r²SCAN run on NaAgF₄ (sodium silver fluoride) (Fmmm), point defect Ca_Na, on 1 of 4 sublattice sites (remark: doubtful) finished: net spin moment of the cell = 1 μB
PBEsol run on Gd₂GeO₅ (P2₁/c), point defect Na_Ge, on 1 of 4 sublattice sites finished: net spin moment of the cell = 55 μB, largest spin moment on one atom = 6.864 μB
rVV10 run on Mg2VI6 (P-1), S substituting for I (next to 3 Mg), 1 in 24 finished: net spin moment of the cell = 11 μB, largest spin moment on one atom = 2.601 μB
HSE06 run on MgMnIn₄Se₈ (magnesium manganese indium selenide) (R3m), point defect I_Se (next to 4 In), on 1 of 16 sublattice sites (remark: not the ground state) finished: net spin moment of the cell = 9.297 μB, largest spin moment on one atom = 4.560 μB
TASK run on AlAs₄In₅P₂ (P3m1), point defect Ti_In (site 2 of 5), 5% Ti doping finished: net spin moment of the cell = 1 μB, largest spin moment on one atom = 1.024 μB
r²SCAN run on Ba3MgTaNbO9 (P3m1), neutral Ba vacancy (site 2 of 3), 30-atom cell finished: net spin moment of the cell = 2 μB, largest spin moment on one atom = 0.331 μB
PBEsol run on BCu₂InS₄ (I4̄), point defect As_S, on 1 of 20 sublattice sites (remark: doubtful: the moment doesn't fit the electron count, so bands are partly filled on this k-mesh) finished: net spin moment of the cell = 0.810 μB, largest spin moment on one atom = 0.101 μB
PBEsol run on RuRhCo (P3m1), neutral Rh-on-Ru antisite, 27-atom cell (remark: doubtful) finished: net spin moment of the cell = 14.2 μB
BEEF-vdW run on AsIn₂P (Cm), point defect Fe_In (site 1 of 8), on 1 of 16 sublattice sites (remark: doubtful: the moment doesn't fit the electron count, so bands are partly filled on this k-mesh) finished: net spin moment of the cell = 4.664 μB, largest spin moment on one atom = 3.315 μB
r²SCAN run on Ga4P2AsSb (Pm), neutral Ga-on-As antisite, 32-atom cell (remark: doubtful) finished: net spin moment of the cell = 0.167 μB, largest spin moment on one atom = 0.021 μB
N12 run on LiZn2GaSe4 (I-42m), Sn substituting for Ga, 1 in 4 (remark: doubtful) finished: net spin moment of the cell = 0.097 μB, largest spin moment on one atom = 0.016 μB
r2SCAN+D3(BJ)-ATM run on YSc₂AlO₆ (yttrium scandium aluminum oxide) (R3), point defect V_Al[0], 40 atoms per supercell finished: net spin moment of the cell = 3 μB, largest spin moment on one atom = 0.598 μB
PBEsol+U run on chalcopyrite copper aluminum sulfide (I4̄2d), point defect Fe_Al, on 1 of 8 sublattice sites finished: net spin moment of the cell = 5.001 μB, largest spin moment on one atom = 3.825 μB
PBEsol run on ringwoodite (magnesium orthosilicate), point defect Sb_Mg, on 1 of 16 sublattice sites finished: net spin moment of the cell = 1 μB, largest spin moment on one atom = 0.181 μB
PBEsol run on InAl3N4 (P21), Si substituting for N (site 1 of 4), 1 in 16 finished: net spin moment of the cell = 1 μB, largest spin moment on one atom = 0.263 μB
N12 run on Cu₆ZnO₈ (copper zinc oxide) (Fm3̄m), point defect Mn_Zn, on 1 of 4 sublattice sites (remark: doubtful) finished: net spin moment of the cell = 1.035 μB
r²SCAN run on In₂GaAl₃P₆ (indium gallium aluminum phosphide) (Pm), point defect V_Al[0] (site 1 of 3), 24 atoms per supercell (remark: doubtful: the moment doesn't fit the electron count, so bands are partly filled on this k-mesh) finished: net spin moment of the cell = 1.158 μB, largest spin moment on one atom = 0.413 μB
r²SCAN run on MgO₁₀P₂Sb₂ (P1), point defect Ge_P (site 1 of 2), on 1 of 6 sublattice sites finished: net spin moment of the cell = 1 μB, largest spin moment on one atom = 0.176 μB
MS1 run on Ba₂WO₅ (barium tungsten oxide) (Pnma), point defect Pd_W, on 1 of 4 sublattice sites finished: net spin moment of the cell = 2 μB, largest spin moment on one atom = 0.422 μB
r²SCAN run on Zn₂SiO₄ (zinc silicate) (P3̄m1), point defect N_O (4-fold site), 6.25% N doping finished: net spin moment of the cell = 1 μB, largest spin moment on one atom = 0.412 μB
SOGGA run on InGa3Al3N7 (R3m), neutral Ga vacancy (site 2 of 3), 42-atom cell (remark: doubtful: the moment doesn't fit the electron count, so bands are partly filled on this k-mesh) finished: net spin moment of the cell = 2.02 μB, largest spin moment on one atom = 0.487 μB
r²SCAN run on MgO₄SiZn (Cm), point defect V_Si[0] (site 2 of 2), 28 atoms per supercell finished: net spin moment of the cell = 4 μB
HSE06 run on TmFe4Cu3O12 (Im-3), neutral Fe vacancy, 40-atom cell finished: net spin moment of the cell = 14 μB, largest spin moment on one atom = 1.975 μB
PBEsol+SOC run on delafossite silver indium oxide, point defect W_Ag, on 1 of 7 sublattice sites (remark: doubtful: the moment doesn't fit the electron count, so bands are partly filled on this k-mesh) finished: net spin moment of the cell = 1.602 μB, largest spin moment on one atom = 0.916 μB, largest orbital moment on one atom, in size = 0.527 μB